ZnCdSe2 in Pmn21 was studied in PBEsol (remark: doubtful: the k-mesh, or the interpolation on it, may be too coarse), where its optical reflectivity at a wavelength of 589 nm equals 25.81 %, its n(589 nm) equals 3.036 and its extinction coefficient at 589 nm equals 0.282. Within HSE06, rhombohedral Au₂SbSn in R3m (remark: doubtful: it includes the strain energy of another functional's geometry) is found to have a formation energy from the elements of 0.01 eV/atom. hexagonal Cu₃Zr in P6₃/mmc was studied in MS0, where its density of electronic states g(E) within roughly 0.2 eV on either side of the Fermi level equals 0.677 states/eV per atom. Within MS0, a (110)-oriented tetragonal Al₃Ni₂Pd surface in P4/mmm (8.2 Å thin film) (remark: doubtful) is found to have a density of electronic states g(E) within roughly 0.2 eV on either side of the Fermi level of 0.438 states/eV per atom. monoclinic ordered GaTe₀.₂₅Se₀.₂₅S₀.₅ in Cm was studied in rev-vdW-DF2, where its threshold energy for strong absorption (10 per micrometer) equals 2.533 eV, its optical reflectivity at a wavelength of 589 nm equals 30.52 %, its n(589 nm) equals 3.458, its extinction coefficient at 589 nm equals 0.185, its n(193 nm) equals 1.543 and its extinction coefficient at 193 nm equals 2.305. Within HSE12+SOC, a sheet of rhombohedral CaIMgSb in R3̄m (thickness 1 layer) is found to have a CBM effective mass of 0.25 mₑ. Within LDA, Ta substituting for V in VMo7 in P4/mmm (1 in 4) is found to have a density of electronic states g(E) within roughly 0.4 eV on either side of the Fermi level of 0.580 states/eV per atom. Substitutional Bi on the S site (Bi_S) (site 2 of 3) in orthorhombic MoS₃SeV in Pmm2 (1 in every 12 substituted) was studied in rVV10, where its substitution energy equals 2.00 eV.